Relaxed structures from a DFT study of Si on As's site at the As core of the 30° Shockley partial in AlAs (F-43m)

They can include metastable forms and reference structures, such as a clean host or a free molecule. Learned potentials proposed many of the starting structures, and made any amorphous part.

The defect in the dipole's cell (Al288As287Si, charge -1), relaxed in r2SCAN:
576
Lattice="21.4726 -19.6914 0.9582 20.3661 19.6914 -0.876 0 0 16.0645" pbc="T T T"
As 12.511 9.418 -0.376
Al 14.847 10.229 -0.253
Al 28.769 10.237 -0.314
As 17.219 6.143 -0.205
As 24.186 6.131 -0.176
Al 26.498 6.946 -0.232
Al 19.542 6.953 -0.173
As 19.515 9.41 -0.187
As 26.465 9.402 -0.235
Al 21.835 10.225 -0.182
As 14.877 12.693 -0.228
Al 17.209 13.51 -0.153
Al 24.15 13.502 -0.176
Al 24.257 3.675 -0.12
As 21.836 12.682 -0.145
As 17.277 15.97 -0.063
As 24.173 15.957 -0.098
Al 15.236 0.418 0.036
Al 22.066 0.4 0.028
Al 19.61 16.808 -0.04
As 12.995 -0.461 0.123
Al 26.907 -2.862 0.223
Al 13.011 -2.921 0.277
As 29.341 -6.95 0.382
As 31.692 -3.596 0.37
Al 10.744 -6.31 0.461
Al 31.67 -6.082 0.474
As 10.778 -3.902 0.464
As 8.401 -7.015 0.593
Al 6.105 -2.893 0.712
Al 34.047 -2.819 0.827
As 6.16 -0.435 0.855
Al 3.927 0.453 0.96
As 41.281 -0.422 1.066
Al 38.982 0.411 1.13
As 34.211 -0.375 1.226
As 4.247 2.893 1.202
Al 6.642 3.664 1.335
As 6.65 6.15 1.364
Al 34.545 3.749 1.476
As 34.586 6.199 1.511
As 32.237 3.021 1.634
Al 8.994 6.928 1.566
Al 11.344 10.267 1.61
As 9.59 -0.617 1.74
As 11.457 2.828 1.669
As 13.709 6.141 1.71
Al 29.955 7.008 1.657
As 29.938 9.453 1.675
Al 13.764 3.679 1.78
Al 27.723 3.682 1.827
As 20.708 6.134 1.843
As 27.663 6.143 1.769
Al 23.025 6.948 1.832
Al 16.036 6.955 1.789
As 16.023 9.417 1.767
As 22.993 9.405 1.822
Al 18.35 10.23 1.82
Al 25.308 10.219 1.782
As 25.3 12.674 1.814
As 30.079 -0.429 1.918
As 18.459 2.863 1.892
As 25.42 2.858 1.893
Al 20.775 3.677 1.903
As 18.366 12.69 1.857
Al 20.689 13.511 1.873
Al 23.063 16.809 1.938
As 23.254 -0.421 2.038
Al 11.772 0.411 2.043
Al 25.56 0.402 2.004
As 20.742 15.971 1.96
As 16.303 -0.413 2.101
Al 18.605 0.41 2.053
As 18.759 -16.817 2.208
Al 21.078 -15.989 2.171
As 21.146 -13.527 2.247
As 21.078 -3.692 2.18
Al 16.434 -2.869 2.208
Al 23.395 -2.875 2.183
Al 16.528 -12.69 2.308
Al 23.475 -12.713 2.259
As 16.532 -10.234 2.331
As 23.493 -10.249 2.283
Al 18.846 -9.422 2.286
Al 25.822 -9.432 2.327
As 18.822 -6.964 2.267
As 25.811 -6.969 2.296
Al 14.179 -6.163 2.349
Al 21.139 -6.149 2.25
As 14.136 -3.705 2.306
As 28.097 -3.688 2.271
Al 30.421 -2.831 2.307
Al 32.213 0.668 2.302
Al 28.14 -6.148 2.367
Al 9.564 -3.007 2.388
As 30.496 -10.277 2.468
Al 11.894 -9.45 2.464
As 11.879 -7.003 2.495
As 32.84 -6.943 2.513
Al 7.24 -6.199 2.613
Al 35.183 -6.157 2.728
As 7.253 -3.754 2.672
Al 7.503 0.479 2.737
As 35.241 -3.696 2.816
Al 37.595 -2.885 2.911
As 2.848 -0.421 2.975
Al 0.559 0.421 3.034
As 37.819 -0.43 3.115
Al 35.518 0.373 3.215
Si 7.835 2.823 3.281
As 35.664 2.856 3.444
Al 33.433 6.996 3.54
Al 10.136 3.573 3.598
As 10.197 6.078 3.59
As 12.518 9.426 3.64
Al 31.143 3.823 3.675
As 31.102 6.257 3.662
Al 12.505 6.948 3.693
Al 28.78 10.247 3.698
As 14.945 2.861 3.834
As 28.887 2.859 3.824
As 17.212 6.135 3.812
As 24.192 6.136 3.838
Al 19.536 6.949 3.844
Al 26.503 6.958 3.781
As 19.515 9.408 3.83
As 26.472 9.415 3.78
Al 14.848 10.239 3.763
Al 21.836 10.226 3.835
As 14.871 12.704 3.791
Al 24.162 13.508 3.839
As 21.948 2.858 3.92
Al 17.273 3.676 3.883
Al 24.256 3.677 3.894
As 21.845 12.685 3.87
Al 17.204 13.514 3.867
As 24.213 15.967 3.916
As 26.687 -0.421 4.046
Al 22.092 0.403 4.034
Al 28.992 0.381 3.963
As 17.26 15.973 3.962
Al 19.592 16.806 3.98
As 19.793 -0.419 4.054
Al 15.074 0.413 4.074
As 22.225 -16.81 4.172
Al 17.601 -15.995 4.23
Al 24.567 -15.996 4.183
As 17.605 -3.695 4.212
As 24.573 -3.696 4.213
Al 19.912 -2.874 4.179
Al 26.897 -2.869 4.247
As 12.74 -0.423 4.185
As 17.67 -13.529 4.3
As 24.635 -13.529 4.267
Al 19.987 -12.709 4.263
Al 26.976 -12.716 4.33
As 20.002 -10.245 4.291
As 26.996 -10.244 4.347
Al 22.325 -9.43 4.287
As 15.353 -6.974 4.341
As 22.306 -6.969 4.267
Al 17.661 -6.151 4.277
Al 24.631 -6.154 4.291
Al 12.952 -2.874 4.298
As 13.069 -10.253 4.44
Al 15.375 -9.428 4.351
As 29.345 -6.946 4.398
As 31.706 -3.587 4.382
Al 29.332 -9.426 4.451
Al 10.687 -6.143 4.486
Al 31.675 -6.077 4.487
As 10.642 -3.656 4.496
As 8.394 -6.994 4.607
Al 6.167 -2.893 4.73
Al 34.085 -2.85 4.829
As 6.427 -0.445 4.811
Al 32.282 0.667 4.891
Al 4.102 0.417 4.95
As 41.215 -0.422 5.095
Al 38.92 0.413 5.166
As 4.261 2.872 5.229
Al 6.64 3.656 5.225
As 34.422 -0.442 5.26
As 6.659 6.138 5.388
Al 34.568 3.754 5.476
As 34.594 6.202 5.529
Al 9 6.928 5.551
Al 11.343 10.268 5.622
As 11.409 2.8 5.704
As 32.28 2.999 5.654
As 13.696 6.124 5.728
Al 29.949 7.017 5.686
As 29.936 9.46 5.695
Al 13.737 3.655 5.816
Al 27.714 3.686 5.816
As 27.658 6.147 5.782
Al 16.027 6.946 5.806
Al 23.026 6.946 5.846
As 16.019 9.409 5.78
As 22.992 9.403 5.838
Al 18.347 10.225 5.835
Al 25.307 10.214 5.799
As 25.295 12.668 5.836
As 18.464 2.863 5.906
As 25.412 2.859 5.906
Al 20.78 3.677 5.918
As 20.709 6.133 5.858
As 18.367 12.686 5.869
Al 20.69 13.51 5.885
Al 23.065 16.812 5.938
As 30.276 -0.363 5.961
Al 18.619 0.409 6.036
Al 25.527 0.402 6.034
As 20.745 15.97 5.966
As 16.322 -0.419 6.052
As 23.23 -0.424 6.066
As 18.744 -16.815 6.226
Al 21.066 -15.988 6.187
As 21.075 -3.693 6.202
Al 16.435 -2.874 6.207
Al 23.391 -2.877 6.202
As 21.142 -13.525 6.264
Al 16.534 -12.688 6.323
Al 23.47 -12.706 6.27
As 23.494 -10.242 6.298
Al 18.847 -9.421 6.304
Al 25.824 -9.425 6.343
As 18.821 -6.963 6.289
As 25.819 -6.96 6.313
Al 14.183 -6.168 6.348
Al 21.138 -6.151 6.269
As 14.138 -3.712 6.282
As 28.122 -3.667 6.284
Al 30.451 -2.794 6.319
Al 11.655 0.408 6.27
As 16.533 -10.232 6.353
Al 11.894 -9.454 6.447
As 11.882 -7.008 6.44
Al 28.151 -6.133 6.381
As 30.497 -10.278 6.482
As 32.837 -6.942 6.53
Al 7.237 -6.217 6.641
Al 9.534 -3.002 6.629
As 7.232 -3.775 6.724
Al 35.179 -6.156 6.754
As 35.227 -3.694 6.858
Al 37.579 -2.877 6.939
As 2.866 -0.415 6.922
Al 7.357 0.452 6.942
Al 0.572 0.421 7.005
As 9.534 -0.597 7.249
As 37.768 -0.419 7.175
Al 35.468 0.434 7.304
As 7.772 2.867 7.314
As 35.663 2.893 7.473
Al 10.157 3.6 7.628
As 10.17 6.085 7.606
Al 33.427 7.003 7.553
Al 31.121 3.76 7.665
As 31.112 6.211 7.667
Al 12.501 6.94 7.707
As 12.511 9.419 7.655
Al 28.77 10.235 7.719
As 14.972 2.861 7.848
As 28.853 2.884 7.83
As 17.218 6.143 7.828
Al 26.499 6.946 7.8
As 19.515 9.41 7.846
As 26.466 9.402 7.798
Al 14.847 10.229 7.778
As 14.876 12.693 7.804
Al 29.027 0.434 7.913
As 21.946 2.856 7.939
Al 17.287 3.687 7.896
Al 24.257 3.675 7.913
As 24.186 6.131 7.856
Al 19.541 6.953 7.86
Al 21.835 10.225 7.851
As 21.836 12.683 7.887
Al 17.209 13.51 7.88
Al 24.15 13.501 7.856
As 24.172 15.958 7.933
As 26.726 -0.412 8.032
As 17.275 15.97 7.97
Al 19.608 16.807 7.993
As 19.757 -0.416 8.077
Al 15.235 0.418 8.07
Al 22.066 0.4 8.059
As 22.22 -16.811 8.184
Al 24.556 -15.99 8.182
As 17.588 -3.69 8.23
As 24.583 -3.69 8.226
Al 19.899 -2.871 8.196
As 12.991 -0.459 8.155
Al 17.607 -15.988 8.254
As 17.672 -13.525 8.319
As 24.63 -13.526 8.276
Al 19.988 -12.706 8.28
Al 26.97 -12.717 8.336
As 20.006 -10.244 8.307
Al 22.327 -9.428 8.304
As 22.311 -6.967 8.282
Al 17.65 -6.148 8.294
Al 24.635 -6.149 8.305
Al 13.013 -2.92 8.31
Al 26.907 -2.862 8.255
As 26.994 -10.246 8.364
Al 15.364 -9.424 8.368
As 15.338 -6.966 8.359
As 29.341 -6.951 8.415
As 31.691 -3.597 8.403
As 13.049 -10.232 8.456
Al 29.33 -9.43 8.465
Al 10.744 -6.305 8.494
Al 31.669 -6.082 8.506
As 10.777 -3.894 8.497
As 8.402 -7.016 8.626
Al 6.104 -2.894 8.741
Al 34.046 -2.82 8.859
As 6.152 -0.424 8.877
Al 3.913 0.446 8.99
As 41.277 -0.422 9.1
Al 38.978 0.411 9.164
As 4.234 2.889 9.241
As 34.211 -0.375 9.258
Al 6.602 3.683 9.306
As 6.651 6.149 9.408
Al 34.544 3.748 9.508
As 34.585 6.198 9.543
Al 8.998 6.93 9.583
Al 11.344 10.264 9.64
As 11.439 2.821 9.699
As 32.236 3.02 9.666
As 13.705 6.139 9.74
Al 29.955 7.007 9.689
As 29.939 9.452 9.708
As 9.594 -0.61 9.783
Al 13.76 3.678 9.818
As 27.663 6.143 9.802
Al 16.035 6.954 9.822
As 16.021 9.415 9.799
Al 25.309 10.22 9.814
As 25.3 12.675 9.847
As 18.46 2.862 9.926
As 25.42 2.858 9.925
Al 20.777 3.677 9.936
Al 27.724 3.682 9.859
As 20.708 6.134 9.875
Al 23.025 6.948 9.864
As 22.994 9.406 9.855
Al 18.349 10.229 9.852
As 18.365 12.689 9.889
Al 20.689 13.511 9.906
As 30.079 -0.43 9.951
Al 25.561 0.402 10.035
As 20.742 15.97 9.993
Al 23.062 16.807 9.969
As 16.305 -0.415 10.132
As 23.254 -0.421 10.069
Al 11.784 0.408 10.084
Al 18.607 0.409 10.085
As 18.754 -16.817 10.243
Al 21.07 -15.988 10.205
As 21.079 -3.692 10.211
Al 16.436 -2.871 10.241
Al 23.395 -2.875 10.214
As 21.143 -13.526 10.281
Al 16.528 -12.691 10.339
Al 23.469 -12.71 10.287
As 23.491 -10.246 10.316
Al 18.846 -9.422 10.317
As 18.822 -6.964 10.299
As 25.809 -6.967 10.33
Al 21.139 -6.149 10.281
As 14.139 -3.706 10.337
As 28.097 -3.689 10.304
Al 30.42 -2.831 10.339
Al 32.212 0.668 10.334
As 16.531 -10.235 10.363
Al 25.819 -9.429 10.359
Al 14.181 -6.165 10.38
Al 28.139 -6.148 10.399
Al 9.564 -3.01 10.424
As 30.494 -10.279 10.5
Al 11.895 -9.452 10.495
As 11.881 -7.004 10.525
As 32.838 -6.946 10.546
Al 7.242 -6.202 10.644
As 7.254 -3.753 10.7
Al 35.182 -6.16 10.76
As 35.239 -3.698 10.848
Al 7.497 0.421 10.767
Al 37.594 -2.886 10.944
As 2.844 -0.421 11.009
As 37.816 -0.431 11.149
Al 0.553 0.42 11.067
Al 35.516 0.373 11.248
As 7.817 2.828 11.303
As 35.661 2.856 11.477
Al 10.187 3.588 11.643
As 10.179 6.075 11.625
Al 33.433 6.995 11.572
Al 31.143 3.823 11.707
As 31.103 6.256 11.694
Al 12.507 6.937 11.727
As 12.511 9.416 11.673
Al 28.78 10.246 11.73
As 17.211 6.134 11.845
Al 26.503 6.958 11.813
As 26.472 9.415 11.812
Al 14.845 10.233 11.796
As 14.868 12.699 11.823
As 14.944 2.858 11.866
As 28.887 2.859 11.856
Al 17.275 3.675 11.915
Al 24.257 3.678 11.926
As 24.193 6.136 11.87
Al 19.537 6.949 11.877
As 19.515 9.409 11.862
Al 21.837 10.228 11.867
As 21.848 12.689 11.902
Al 17.202 13.511 11.899
Al 24.166 13.512 11.872
As 24.22 15.975 11.947
Al 28.992 0.381 11.996
As 21.95 2.858 11.951
As 17.259 15.971 11.994
Al 19.591 16.805 12.013
As 19.795 -0.419 12.085
As 26.687 -0.421 12.078
Al 15.081 0.409 12.107
Al 22.093 0.403 12.066
As 22.22 -16.81 12.205
Al 24.555 -15.985 12.215
As 17.607 -3.697 12.244
As 24.573 -3.694 12.245
Al 19.913 -2.874 12.211
As 12.746 -0.428 12.22
Al 17.597 -15.995 12.264
As 17.667 -13.529 12.333
As 24.627 -13.522 12.3
Al 19.984 -12.707 12.296
As 20 -10.244 12.323
Al 22.322 -9.428 12.32
As 22.305 -6.967 12.299
Al 17.662 -6.153 12.309
Al 24.629 -6.151 12.322
Al 12.956 -2.881 12.33
Al 26.896 -2.868 12.279
Al 26.963 -12.709 12.365
As 26.994 -10.24 12.38
Al 15.376 -9.429 12.383
As 15.354 -6.976 12.372
As 29.344 -6.947 12.431
As 31.705 -3.589 12.414
As 13.07 -10.255 12.471
Al 29.331 -9.427 12.485
Al 10.69 -6.148 12.517
Al 31.674 -6.079 12.52
As 10.645 -3.66 12.527
As 8.395 -6.994 12.639
Al 6.177 -2.893 12.756
As 6.439 -0.43 12.849
Al 34.084 -2.851 12.862
Al 32.282 0.667 12.923
Al 4.098 0.416 12.98
As 41.213 -0.423 13.129
Al 38.918 0.413 13.199
As 4.266 2.873 13.249
As 34.42 -0.443 13.293
Al 6.621 3.673 13.311
As 6.66 6.142 13.412
Al 34.567 3.754 13.51
As 34.593 6.202 13.562
Al 9.003 6.93 13.602
As 11.395 2.791 13.744
As 32.279 2.998 13.687
Al 29.949 7.017 13.718
As 29.936 9.459 13.728
Al 11.344 10.265 13.657
Al 13.736 3.653 13.845
Al 27.714 3.686 13.849
As 13.693 6.12 13.763
As 27.658 6.146 13.815
Al 16.027 6.944 13.838
As 16.018 9.407 13.812
Al 25.307 10.215 13.831
As 18.467 2.862 13.936
As 25.412 2.859 13.939
Al 20.782 3.677 13.949
As 20.71 6.134 13.889
Al 23.027 6.947 13.878
As 22.993 9.403 13.87
Al 18.347 10.225 13.867
As 18.367 12.685 13.901
As 25.295 12.669 13.868
Al 20.691 13.51 13.917
As 30.275 -0.363 13.993
As 20.748 15.97 13.998
Al 23.068 16.814 13.972
As 16.326 -0.422 14.084
As 23.23 -0.423 14.098
Al 18.622 0.408 14.068
Al 25.528 0.402 14.067
Al 21.062 -15.986 14.221
As 21.075 -3.693 14.235
Al 16.437 -2.876 14.239
Al 23.391 -2.877 14.235
As 18.742 -16.816 14.258
As 21.139 -13.524 14.296
Al 23.464 -12.701 14.307
As 23.491 -10.238 14.33
Al 18.847 -9.421 14.338
As 18.82 -6.963 14.322
As 25.818 -6.956 14.343
Al 21.137 -6.15 14.302
As 14.14 -3.715 14.315
As 28.122 -3.666 14.316
Al 11.654 0.391 14.303
Al 16.533 -12.687 14.356
As 16.533 -10.232 14.386
Al 25.821 -9.419 14.375
Al 14.184 -6.171 14.38
Al 28.15 -6.132 14.414
Al 30.451 -2.794 14.351
As 30.495 -10.279 14.515
Al 11.895 -9.456 14.478
As 11.883 -7.011 14.471
As 32.836 -6.945 14.563
Al 7.237 -6.215 14.672
Al 9.537 -3.011 14.66
Al 35.178 -6.158 14.787
As 7.232 -3.773 14.755
As 35.227 -3.696 14.89
Al 37.579 -2.878 14.971
As 2.873 -0.413 14.956
Al 0.577 0.421 15.035
Al 7.369 0.447 14.997
As 37.768 -0.42 15.207
As 9.543 -0.611 15.278
Al 35.467 0.434 15.336
As 7.772 2.864 15.333
As 35.663 2.893 15.505
As 10.17 6.084 15.647
Al 33.427 7.004 15.586
Al 10.157 3.598 15.685
Al 31.121 3.76 15.698
As 31.111 6.211 15.7
Al 12.501 6.939 15.746
Al 29.027 0.434 15.946
As 14.975 2.861 15.874
As 28.853 2.884 15.862
Al 17.289 3.687 15.924
As 21.946 2.856 15.971
As 19.757 -0.416 16.111
As 26.726 -0.412 16.065
As 22.227 -16.81 16.209
Al 24.564 -15.988 16.227
Al 19.898 -2.871 16.229
Al 17.607 -15.988 16.288
As 24.632 -13.524 16.305
Al 19.988 -12.706 16.315
As 20.006 -10.243 16.34
Al 22.327 -9.427 16.338
As 22.311 -6.966 16.315
Al 17.65 -6.148 16.328
Al 24.635 -6.149 16.339
As 17.588 -3.689 16.263
As 24.582 -3.69 16.259
As 17.672 -13.524 16.352
Al 26.97 -12.713 16.379
As 26.994 -10.242 16.389
Al 15.364 -9.424 16.401
As 15.337 -6.966 16.393
As 13.049 -10.232 16.489
Al 29.33 -9.429 16.501
